First-principles data

| compound | symmetry | system | theory | remark | calculated band gap [eV] |
|---|---|---|---|---|---|
| GeI3 | R-3 | -1.5% biaxial strain in the (10-10) plane | GW (G0W0@r²SCAN) | - | 3.82 |
| VTe₂ | P6₃mc, hexagonal | - | PBEsol+DMFT | - | 0.00 |
| C₇H₈S | P2₁, monoclinic | at p = 2 GPa | DD-r²SCANH | - | 6.05 |
| Li₄SiGeS₆ | P1, triclinic | - | HSE06 | - | 3.79 |
| Hf₄CO | Pmmm, orthorhombic | - | HSE06 | - | 0.00 |
| AlIn₃GaN₅ | R3m, rhombohedral | -1.5% [112̄0] uniaxial strain | HISS | - | 1.81 |
| Ag₃Au₄ | Immm, orthorhombic | - | HSE06 | - | 0.00 |
| C₁₄H₁₆Cu₂N₈S₄ | P1̄, triclinic | at p = 1.5 GPa | PBEsol+DMFT | - | 0.00 |
| Au₃Y₄Sb | I4/mmm, tetragonal | - | HSE06 | - | 0.00 |
| Cu₃TaZr₂ | P4/mmm, tetragonal | - | HSE06 | - | 0.00 |
| Al₄Pt₂Mn | R3̄m, rhombohedral | - | r²SCAN+rVV10 | - | 0.00 |
| SnTiCa₂PN₃ | Pm, monoclinic | +2.4% (001) biaxial strain | SOGGA | doubtful: the gap is so narrow that the bands may be crossed or inverted | 0.10 |